Calculated properties

Calculations on ordered Mn<sub>2</sub>IrRh<sub>2</sub>PtAl<sub>1.5</sub>Ga<sub>0.5</sub> (Fmm2) with WC yield a density of electronic states g(E) within roughly 0.4 eV on either side of the Fermi level of 0.387 states/eV per atom, a spin polarization P close to the Fermi level of 38.97 % and a maximum site-projected spin moment of 3.564 μB.

Calculations on a Hf-for-Zr substitution (Hf<sub>Zr</sub>) (13-fold site) in Zr<sub>3</sub>Fe<sub>2</sub>Si<sub>4</sub> (C2/m) (on 1 of 9 sublattice sites) with DFT (PBEsol) yield a density of electronic states g(E) within roughly 0.4 eV on either side of the Fermi level of 0.561 states/eV per atom.